We ran r2SCAN+SOC on electrons in Sn(SeO3)2 (P21/c) and found that its Seebeck coefficient α for a doping density of 1e+18/cm³ at 900 K is -698 μV/K, its Seebeck coefficient α for a doping density of 1e+19/cm³ at 900 K is -500 μV/K, its Seebeck coefficient α for a doping density of 1e+20/cm³ at 900 K is -303 μV/K and its Seebeck coefficient α for a doping density of 1e+21/cm³ at 900 K is -117 μV/K.

We ran r2SCAN+SOC on holes in MgHfN2 (Pnma) and found that its Seebeck coefficient α for a doping density of 1e+18/cm³ at 900 K is 588 μV/K, its Seebeck coefficient α for a doping density of 1e+19/cm³ at 900 K is 390 μV/K, its Seebeck coefficient α for a doping density of 1e+20/cm³ at 900 K is 204 μV/K and its Seebeck coefficient α for a doping density of 1e+21/cm³ at 900 K is 82 μV/K.

When conduction electrons in sphene (calcium titanium silicate) (C2/c) is calculated with r2SCAN+SOC, the Seebeck coefficient α for a doping density of 1e+18/cm³ at 600 K is -785 μV/K, the Seebeck coefficient α for a doping density of 1e+19/cm³ at 600 K is -587 μV/K, the Seebeck coefficient α for a doping density of 1e+20/cm³ at 600 K is -390 μV/K and the Seebeck coefficient α for a doping density of 1e+21/cm³ at 600 K is -206 μV/K.

We ran HSE06 on La3FeGaS7 (P63) and found that its electronic part of the relative permittivity (εel) is 6.31, its optical index n is 2.51, its Δn is 0.018, its reflectance R (hν < Eg) is 0.185 and its electronic dipole polarizability is 41.9 Å³ per formula unit.

We ran HSE06 on KBiF6 (Ia-3) and found that its electronic part of the relative permittivity (εel) is 2.03, its optical index n is 1.43, its Δn is 0.000, its reflectance R (hν < Eg) is 0.031 and its electronic dipole polarizability is 8.40 Å³ per formula unit.

When chalcopyrite CaGeN₂ is calculated with r2SCAN, the frequency of the strongest Raman-active phonon is 541 cm⁻¹, the percentage contribution of the strongest mode to the total integrated Raman intensity is 63, the Raman scattering efficiency of the most intense mode is 290 ×10⁻⁹ per cm per sr, the Raman efficiency (total) is 460 ×10⁻⁹ per cm per sr and the Tr(ε∞)/3 is 5.19.

When La₃FeAlS₇ (P6₃) is calculated with r2SCAN, the square root of the c-axis mean-square displacement (MSD) of La at 298 K is 0.106 angstrom, the square root of the mean-square displacement (MSD) of La along an axis normal to c at 298 K is 0.092 angstrom, the square root of the c-axis mean-square displacement (MSD) of Fe at 298 K is 0.101 angstrom, the square root of the mean-square displacement (MSD) of Fe along an axis normal to c at 298 K is 0.112 angstrom, the square root of the c-axis mean-square displacement (MSD) of Al at 298 K is 0.082 angstrom and the square root of the mean-square displacement (MSD) of Al along an axis normal to c at 298 K is 0.098 angstrom.

When Sr₄Bi₂S (Cmce) is calculated with r2SCAN+SOC (remark: The undoped crystal's own electrons and holes change the coefficient by 10 μV/K or more up to 10¹⁸ per cm³ at 900 K, and the second set's often at heavier doping and lower temperature too. Those values hang on the gap, and on giving electrons and holes the same relaxation time. r2SCAN usually makes a gap too narrow. HSE06 gives these bands a gap of 0.62 eV), the Seebeck coefficient at zero doping and 600 K with 1/τ(E) ∝ DOS(E) is -535 μV/K and the Seebeck coefficient at zero doping and 900 K with 1/τ(E) ∝ DOS(E) is -362 μV/K.